{"formula": "Ag3 Co4 Ni1", "sg": "R3̄m, No. 166", "case": "lattice fixed to that of Co₄NiCu₃", "xc": "TM", "density of states within about 0.2 eV of the Fermi level [states/eV per atom]": 0.759, "spin polarisation near the Fermi level [%]": -68.41, "largest spin moment on one atom [μB]": 1.661}
{"formula": "Cu4 In3 Sb1 Sn2", "sg": "P3m1, No. 156", "xc": "SevenNet-l3i5 (machine-learned potential)", "elastic constant C44 [GPa]": 18.27, "Poisson's ratio (Hill average)": 0.385, "longitudinal speed of sound in a polycrystal [km/s]": 3.343, "transverse speed of sound in a polycrystal [km/s]": 1.448, "elastic Debye temperature [K]": 176.0}
{"formula": "As1 Au1 Sr1", "sg": "P6̄m2, No. 187", "case": "(0001)-plane biaxial strain: +0.8%", "xc": "PET-OMat-S (machine-learned potential)", "energy relative to the unstrained cell [meV/atom]": 1.613, "mean in-plane stress, positive in tension [GPa]": 1.263}
{"formula": "Bi1 I1 Zn2", "sg": "P4/mmm, No. 123", "xc": "TM", "volume [Å³/atom]": 25}
{"formula": "Ni3In2Se2", "sg": "R-3m", "xc": "PET-OMat-S (machine-learned potential)", "volume [Å³/atom]": 18}
{"formula": "Co1 Ti5", "sg": "Cmmm, No. 65", "xc": "PET-OMat-S (machine-learned potential)", "volume [Å³/atom]": 16}
{"formula": "Br3 Rb1 Ti1", "sg": "P6₃/mmc, No. 194", "case": "(112̄0) plane strained biaxially by -2.4%, remaining dimensions unchanged", "xc": "PBEsol", "net magnetic moment [μB/atom]": 0.3}
{"formula": "NbRhCoCu", "sg": "F-43m", "xc": "HSE06", "formation energy [eV/atom]": -0.1}
{"formula": "Br1 Cl1 Fr5 I3", "sg": "P1, No. 1", "case": "P1-ordered, unlike-pair fraction 40%", "xc": "r2SCAN", "remark": "doubtful", "hole mass (harmonic mean over directions) [m_e]": 2.119}
{"formula": "Ir3 Ni1", "sg": "P4/mmm, No. 123", "xc": "r2SCAN", "density of states within about 0.2 eV of the Fermi level [states/eV per atom]": 1.024, "mean Fermi velocity [10⁵ m/s]": 4.489}
{"formula": "C3 Si1 Ti1 W1", "sg": "P3m1, No. 156", "xc": "r2SCAN", "lattice constant a [Å]": 3.177, "lattice constant c [Å]": 8.301, "density [g/cm³]": 6.769, "mean distance to the nearest neighbour [Å]": 1.949}
{"formula": "Pt2CuAl4", "sg": "C2/m", "xc": "MS-B86bl", "remark": "doubtful: it includes the strain energy of another functional's geometry", "formation energy [eV/atom]": -0.7}